Computed values

crystal  symmetry  functional  ΔH_mix relative to K2AuI5 (C2/m) and K2AuBr5 (C2/m) [meV per atom]
AuBr4IK2  C2/m  r2SCAN  6.347